Calculations on an O atom (bonded to 3 In and 1 Zn at 2.04 to 2.28 Å) (the lower in coupling of 2 such) in amorphous In-Zn-O with In:Zn = 2:1 (defect-free quenched configuration #7) with LAK on r²SCAN geometries (remark: such values missed their lab check; a learned potential made the glass) yield a quadrupole coupling C_Q of ¹⁷O of -1.17 MHz.

With r²SCAN, we obtain for Sc on Si's site at the C core of the basal 30° Shockley partial in SiC [P63mc] (4H polytype, Burgers vector 1/3⟨1-100⟩, line along ⟨11-20⟩, glide plane (0001), core structure: glide set, with its core atoms paired along the line, one defect per 12.3 Å of line) (remark: not checked against measurements) a transition level above the bulk valence band (0/-1, at the core) of 0.81 eV and a transition level above the bulk valence band (0/-1, in the bulk) of 0.23 eV.